Calculated properties

Crystal & Space group & Functional & Bulk modulus [GPa] \\
\hline
Mg$_2$YBiO$_6$ & R3 & SevenNet-l3i5 (machine-learned potential) & 121 \\
CaZn$_2$O$_3$ & Immm & DFT-r2SCAN & 139 \\